Simulation summary

compound, space group, system, functional, density of states within about 0.2 eV of the Fermi energy [states/eV per atom], strain energy Es [meV atom⁻¹], "σ (uniaxial, tension positive) [GPa]"
ZrPtGa, P63/mmc, +0.75% [11-20] uniaxial strain, DFT (r2SCAN), 0.549, 0.673, 1.643